Simulation summary

Calculations on hydrogen at an interstitial site neighboring substitutional carbon on the oxygen site in Hf1 O4 Zr1 (Pc) (on the O site with 2 Hf + 2 Zr neighbours at a mean 2.19 Å, net spin 1 μB at charge -2 and 0 μB at charge -3, in a metastable form at charge -2) with DFT-HSE06 (remark: one charge is never the lowest (negative U); such energies were too low in their lab check) yield a vertical emission energy if radiative (electron capture at charge -2) of 1.69 eV and a vertical photoionization energy (electron release from charge -3) of 3.63 eV.

Calculations on vacancy-assisted germanium migration in N3 Nb4 (I4/mmm) (on Nb's site, paired with a vacancy of Nb) with RPBE on r2SCAN geometries (remark: not checked against measurements) yield a solute-vacancy binding energy (positive if they attract) of 0.32 eV.

With BEEF-vdW on rescaled rev-vdW-DF2 geometries, we obtain for Zn in place of one Ta atom 3.3 Å below the N-terminated ε-TaN(10-11) surface (remark: the same calculation in rev-vdW-DF2 missed its lab check on pure metals) a substitution energy (Zn taken from solid Zn, Ta returned to solid Ta) of 3.36 eV.

With HSE06 on r2SCAN+rVV10 geometries, we obtain for polar orthorhombic ZrO2 (No. 29) with 3.12% of the anions replaced by N and 1.56% of the O sites vacant to balance charge ((001) film at +2% biaxial strain, Zr32O61N2 cell, uniform polarization reversal with the polar and spacer layers swapping roles) (remark: not checked against measurements; the path passes a structure below both polar states) a switching barrier of 20.2 meV per formula unit.

With rev-vdW-DF2, we obtain for the SiH2I2 adsorbate on the CoSi(100) slab with mixed Co–Si termination and a pre-existing Cl adlayer of 8.5 atoms/nm² (1.17 nm² cell) (remark: a rough estimate, and no saddle) an energy to press the molecule through the layer, relative to the gas of 0.95 eV.

With DFT-r2SCAN, we obtain for P on Ge's site in alpha-quartz GeO2 (P3121) (net spin 1 μB at charge 0 and 0 μB at charge -1) (remark: one charge is never the lowest (negative U); this method missed its lab check) a transition level above valence band (0/-1) of 3.29 eV and a transition level below conduction band (0/-1) of 0.92 eV.

Calculations on O on C's site next to P on Si's site in 3C-SiC (F-43m) (3C polytype, charge +1, C3v symmetry, atom: the defect's O, with 3 Si as neighbours) with HSE06 at r2SCAN's lattice yield a single-atom (Einstein) wavenumber (stiffest axis, with all other atoms held) of 522 cm-1.

With ωB97M-V//ωB97X-D3(BJ), we obtain for the gas-phase dissociative ionization e⁻ + GeMe3(dmp) → GeMe3⁺ + dmp + 2 e⁻ (dmp: 3-dimethylaminopropyl) (remark: not checked against measurements) a thermochemical threshold energy at 0 K of 9.57 eV.

With r2SCAN+rVV10, we obtain for the etch step *Ga + *OH + HCl(g) → *Ga-Cl + H2O(g) (HCl turning OH into H2O) on GaAs(110) with Ga–OH and As–H termination, one ligand per top-layer atom (1.35 nm² cell) (remark: not checked against measurements; the surface is metastable, as it has a lower form) a reaction energy (from the separated reactants to the separated products) of -0.80 eV, a reaction energy (from the separated reactants to the adsorbed products, before desorption) of -1.34 eV and a desorption energy of the gaseous product of 0.54 eV.

Calculations on an O atom (bonded to 3 In; 2.99 Å from the defect) at an O vacancy (charge 0; the missing O was bonded to 4 In; nearest metals In at 1.9 Å, In at 2.3 Å, In at 2.5 Å, In at 2.7 Å and Zn at 3.1 Å) in amorphous InZnO_x (In/Zn = 5/1) with HSE06 on r2SCAN geometries (remark: such values missed their lab check; a learned potential made the glass; it may ionize in a larger cell) yield a quadrupole coupling C_Q of ¹⁷O of 3.55 MHz.

With RPBE ΔSCF on r2SCAN+rVV10 geometries, we obtain for a C atom (in C10H9Ni; bonded to H and 2 C, and to Mo of the surface; one of 3 alike) of reacted NiCp2 (split into C10H9Ni (on Mo) and H (on Mo)) on bare Mo(110) (coverage 0.89 per nm²) (remark: not checked against measurements; other products may be lower) a core-level C 1s binding-energy shift (relative to C bonded to 4 H in gaseous CH4, after adding the adsorbate-free surface's work function) of -2.52 eV.

Calculations on the gas-phase protolysis Mo(CH3O)Cl3 + CH3OH → Mo(CH3O)2Cl2 + HCl with ωB97X-D3(BJ) yield a reaction entropy at 298 K and 1 bar of -22.5 J/(mol K) and a zero-point contribution to the reaction enthalpy of -9.8 kJ/mol.

Calculations on Sb(N(CH3)2)3 + Si2H6 → Sb(N(CH3)2)2(SiH3) + SiH3N(CH3)2 (silylation, gas phase) with ωB97X-D3(BJ) yield a reaction entropy at 298 K and 1 bar of 31.1 J/(mol K) and a zero-point contribution to the reaction enthalpy of 3.0 kJ/mol.

With rev-vdW-DF2 on r2SCAN+rVV10 geometries, we obtain for one O atom on free-standing monolayer 1H-MoS2 with two S vacancies, one in each face and as close as they can be (remark: barely checked against measurements) a binding energy (at its deepest site, against the free atom, positive if bound) of 7.31 eV, an energy relative to ½ O2 (at its deepest site) of -4.24 eV and an energy relative to an adatom on the pristine sheet (at its deepest site) of -3.68 eV.

Calculations on the ligand transfer O* + SiF4 → O-SiF3* + F*, which hands F to a top In atom (originally bonded to 5 O) on clean In2O3(111) surface of the bixbyite phase (1.78 nm² cell) with RPBE//r2SCAN+rVV10 (remark: not checked against measurements; a higher saddle may lie on the way; the ligand ends on another atom; the saddle covers only a later part of the step) yield an activation barrier (from the adsorbed state) of 0.29 eV and a transition-state energy (relative to the separated reactants) of 0.28 eV.

With G0W0@ωB97X-D3(BJ)//ωB97X-D3(BJ), we obtain for gaseous Ir(iPr-amd)(CO)2 (name: dicarbonyl(N,N'-diisopropylacetamidinato)iridium) (remark: not checked against measurements) a binding energy of occupied level 37 (counted from the highest, with levels of like energy grouped) of 34.0 eV.

With DFT-r2SCAN, we obtain for an O atom (bonded to 1 In and 2 Ga; 2.50 Å from the defect) at interstitial H (charge -1; as H on metal; nearest metals Ga at 1.7 Å, In at 2.2 Å, In at 2.8 Å, Ga at 2.9 Å and Ga at 3.1 Å) in amorphous InGaO_x (In/Ga = 2/1) (remark: not checked against measurements; a learned potential made the glass; the structure isn't a minimum in HSE06; usually not the lowest form at this charge; without the cell's charged background, about 0.2 eV higher per unit of positive charge; with the core hole its sign may differ) an initial-state O 1s binding-energy shift (relative to its element's mean in the defect-free film) of 0.05 eV and an initial-state O 1s binding-energy shift (relative to the same atom without the defect) of -0.09 eV.

Calculations on substitutional osmium on the silicon site in alpha-quartz SiO2 (P3_221) (charge +2, spin 1, about C2 symmetry, nucleus: Si with 4 O at 1.58 to 1.72 Å, 3.27 Å from the atom with the most spin, mean of 2 alike) with PBEsol on HSE06 geometries (remark: the ground state is unsure; the isotropic part lacks core polarization) yield an isotropic ²⁹Si hyperfine coupling a of -5.86 MHz and an axial ²⁹Si hyperfine coupling b (A∥ = a + 2b) of -0.99 MHz.

Calculations on a single Pd adatom at a B step (with a triangular microfacet) of Ru(0001) with transition-state theory on r2SCAN+rVV10 with PBEsol's prefactor (remark: this method missed its lab check on barriers; the program warned about an electronic state; the slab's magnetism may be an artefact) yield a rate per path of descending the step by a hop (25 °C) of 370 s⁻¹, a rate per path of descending the step by a hop (100 °C) of 31000 s⁻¹, a rate per path of descending the step by a hop (250 °C) of 4.9e+06 s⁻¹ and a rate per path of descending the step by a hop (400 °C) of 8.1e+07 s⁻¹.

Calculations on the reaction CH3CHCHC* → CH2CHCHC* + H* on Ni/Si-terminated NiSi(010) (axes b < a < c) with harmonic transition-state theory on rev-vdW-DF2 (remark: this method missed its lab check on barriers) yield a log10 of the forward rate constant in s⁻¹ (200 °C) of 3.0, a log10 of the forward rate constant in s⁻¹ (300 °C) of 4.8, a log10 of the forward rate constant in s⁻¹ (400 °C) of 6.0 and a log10 of the backward rate constant in s⁻¹ (300 °C, per site at unit coverages) of 4.4.

Calculations on substitutional scandium on the hafnium site in m-HfO2 (charge +1, spin 1, about C1 symmetry, nucleus: O with 2 Hf at 2.04 to 2.07 Å and 1 Sc at 2.16 Å, 2.56 Å from the atom with the most spin) with DD-PBE0 on HSE06 geometries (remark: a lower, rearranged state exists) yield an isotropic ¹⁷O hyperfine coupling a of -7.01 MHz, an axial ¹⁷O hyperfine coupling b (A∥ = a + 2b) of -7.94 MHz, a quadrupole coupling eQVzz/h of ¹⁷O of -1.65 MHz and a net spin on the atom (in its Voronoi cell) of 0.094 electrons.

Calculations on gaseous NbF5(C2H4) (name: (ethylene)pentafluoroniobium) with binary-encounter-Bethe (BEB) theory on G0W0 levels//ωB97X-D3(BJ) (remark: not checked against measurements) yield a peak total electron-impact ionization cross section of 14.7 Å² and an electron energy at the peak of the ionization cross section of 102 eV.

Calculations on a Ga atom (bonded to 5 O at 1.86 to 2.07 Å) in amorphous In-Ga-Zn oxide (In:Ga:Zn = 2:1:2) (defect-free, quenched sample 5) with LAK on r2SCAN geometries (remark: such values missed their lab check; a learned potential made the glass) yield a quadrupole coupling C_Q of ⁷¹Ga of -9.8 MHz.

With harmonic transition-state theory on RPBE//rev-vdW-DF2, we obtain for the reaction C2H6* → C2H5* + H* on Rh(100) (remark: the reactant is unbound in this method, so this means little) a log10 of the forward rate constant in s⁻¹ (200 °C) of 5.7, a log10 of the forward rate constant in s⁻¹ (300 °C) of 6.8 and a log10 of the forward rate constant in s⁻¹ (400 °C) of 7.5.

With r2SCAN with HSE06 band edges, we obtain for substitutional rhenium on the aluminum site in Al8 As7 Sb1 (F-43m) (an ordered alloy, on the 16e site with 3 As + 1 Sb neighbours at a mean 2.49 Å) (remark: spin-orbit coupling matters here, and is left out; less sure for a partly filled d or f shell) a transition level above valence band (+1/0) of 0.75 eV and a transition level below conduction band (+1/0) of 0.90 eV.

With LAK ΔSCF on r2SCAN geometries, we obtain for an O atom (neighbours In at 2.12 Å (which has 5 O), Ga at 2.12 Å (5 O), In at 2.24 Å (5 O), In at 2.29 Å (6 O); 2.77 Å from the defect) at interstitial H (charge -1; as H on metal; nearest metals In at 1.8 Å, In at 2.6 Å, In at 2.9 Å, In at 3.0 Å and In at 3.1 Å) in amorphous In-Ga-Zn-O (In:Ga:Zn = 10:1:1) (remark: not checked against measurements; a learned potential made the glass; the structure isn't a minimum in HSE06; usually not the lowest form at this charge; without the cell's charged background, about 0.2 eV higher per unit of positive charge) a core-level O 1s binding-energy shift (relative to its element's mean in the defect-free film) of 0.24 eV.

Calculations on gaseous B(NH3) (name: ammineboron) with G0W0@ωB97X-D3(BJ)//ωB97X-D3(BJ) (remark: not checked against measurements) yield a binding energy of occupied level 1 (counted from the highest, with levels of like energy grouped) of 6.0 eV, a binding energy of occupied level 2 (counted from the highest, with levels of like energy grouped) of 8.1 eV, a binding energy of occupied level 3 (counted from the highest, with levels of like energy grouped) of 9.2 eV, a binding energy of occupied level 4 (counted from the highest, with levels of like energy grouped) of 16.5 eV, a binding energy of occupied level 5 (counted from the highest, with levels of like energy grouped) of 19.1 eV and a binding energy of occupied level 6 (counted from the highest, with levels of like energy grouped) of 30.4 eV.

Calculations on the reaction CH2C* → CH2* + C* on Al-terminated D023-ZrAl3(110) with r2SCAN+rVV10//rev-vdW-DF2 (remark: not checked against measurements) yield a reaction energy (each species adsorbed separately) of 0.05 eV.

With DFT-HSE06, we obtain for Hf-site Y near the a-HfO2/a-InGaZn4O7 interface (0.7 Å into the amorphous HfO2 from interface 1, at a site bonded to 5 O) (remark: one site in one model; a metastable level; this method missed its lab check) a transition level above valence band of amorphous InGaZn4O7 (0/-1) of 1.59 eV, a transition level below conduction band of amorphous InGaZn4O7 (0/-1) of 0.88 eV, a transition level above valence band of amorphous HfO2 (0/-1) of 1.32 eV and a transition level below conduction band of amorphous HfO2 (0/-1) of 4.24 eV.

Calculations on an In atom (neighbours O at 2.08, 2.21, 2.23, 2.24, 2.25 and 2.25 Å; nearest metal Zn at 3.08 Å; 5.99 Å from the defect) at an O vacancy holding one H (charge 0; as H on metal; the missing O was bonded to 1 In, 1 Ga and 2 Zn; nearest metals Ga at 1.9 Å, Zn at 2.0 Å, Zn at 2.3 Å, In at 2.8 Å and Ga at 3.6 Å) in amorphous In-Ga-Zn-O (In:Ga:Zn = 1:3:6) with LAK on r2SCAN geometries (remark: a learned potential made the glass; it may ionize in a larger cell; this form is never the stable one in HSE06) yield a net s spin on the atom (in its PAW sphere) of 0.001 electrons, a net p spin on the atom (in its PAW sphere) of 0.000 electrons and a net d spin on the atom (in its PAW sphere) of 0.000 electrons.

With r2SCAN with semicore states, we obtain for an O atom (bonded to 2 Ga and 1 Zn at 1.84 to 1.97 Å) in amorphous In-Ga-Zn oxide (In:Ga:Zn = 1:3:2) (defect-free, quenched sample 6) (remark: such values missed their lab check; a learned potential made the glass) a quadrupole coupling C_Q of ¹⁷O of 4.89 MHz.

With HSE06//r2SCAN+rVV10, we obtain for initially bare GaN(10-10), after replacing 2 N by 3 O at 6.1 places per nm² (0.99 nm² cell) a shift of the vacuum level from the unmodified surface (against the potential deep in the slab) of 2.22 eV.